According to r²SCAN, the Mössbauer signal from 193Ir nuclei in IrGe2 (#64) has a nuclear quadrupole splitting of Ir of -0.55 mm/s, an electric field gradient Vzz at Ir of -3.55 ×10²¹ V/m² and an electric field gradient asymmetry η at the iridium nucleus of 0.09.

At the r2SCAN+rVV10 level, the 197Au Mössbauer spectrum of Ag2AuSnTe4 (I-42m) shows a nuclear quadrupole splitting of Au of 0.26 mm/s, an electric field gradient Vzz at Au of 2.44 ×10²¹ V/m² and an electric field gradient asymmetry η at the gold nucleus of 0.00.

According to r²SCAN, the Mössbauer signal from 193Ir nuclei in LaIrPO (#129) has a nuclear quadrupole splitting of Ir of 0.08 mm/s.

According to r2SCAN+rVV10, the 197Au Mössbauer spectrum of RbK2Au3Sb2 (R-3m) has a nuclear quadrupole splitting of Au of -4.29 mm/s, an electric field gradient Vzz at Au of -40.1 ×10²¹ V/m² and an electric field gradient asymmetry η at the gold nucleus of 0.21.

According to r²SCAN, the Mössbauer signal from 197Au nuclei in ScAu2Zn4 (#136) has a nuclear quadrupole splitting of Au of 2.65 mm/s, an electric field gradient Vzz at Au of 23.6 ×10²¹ V/m² and an electric field gradient asymmetry η at the gold nucleus of 0.59.

At the r²SCAN level, the Mössbauer signal from 197Au nuclei in LaAu4Cd2 (#139) shows a nuclear quadrupole splitting of Au of 1.08 mm/s, an electric field gradient Vzz at Au of 10.2 ×10²¹ V/m² and an electric field gradient asymmetry η at the gold nucleus of 0.03.

According to r²SCAN, the Mössbauer signal from 197Au nuclei in Ag3Au4Ge (#139) has a nuclear quadrupole splitting of Au of -0.74 mm/s, an electric field gradient Vzz at Au of -6.16 ×10²¹ V/m² and an electric field gradient asymmetry η at the gold nucleus of 0.93.

At the r²SCAN level, the 197Au Mössbauer spectrum of FeCo2AuN (P4/mmm) shows a nuclear quadrupole splitting of Au of 0.23 mm/s, an electric field gradient Vzz at Au of 2.14 ×10²¹ V/m² and an electric field gradient asymmetry η at the gold nucleus of 0.00.

At the r²SCAN level, the Mössbauer signal from 193Ir nuclei in ScIrPdGa (#119) shows a nuclear quadrupole splitting of Ir of 1.13 mm/s, an electric field gradient Vzz at Ir of 7.34 ×10²¹ V/m² and an electric field gradient asymmetry η at the iridium nucleus of 0.00.

At the r2SCAN+rVV10 level, the 197Au Mössbauer spectrum of BiAuS2 (P2/c) shows a nuclear quadrupole splitting of Au of -5.24 mm/s, an electric field gradient Vzz at Au of -49.1 ×10²¹ V/m² and an electric field gradient asymmetry η at the gold nucleus of 0.19.

At the r²SCAN level, the Mössbauer signal from 193Ir nuclei in Mg6IrIn2 (#71) shows a nuclear quadrupole splitting of Ir of -1.03 mm/s, an electric field gradient Vzz at Ir of -6.67 ×10²¹ V/m² and an electric field gradient asymmetry η at the iridium nucleus of 0.06.

At the r²SCAN level, the Mössbauer signal from 197Au nuclei in HfAuZn (#194) shows a nuclear quadrupole splitting of Au of 3.37 mm/s, an electric field gradient Vzz at Au of 31.8 ×10²¹ V/m² and an electric field gradient asymmetry η at the gold nucleus of 0.00.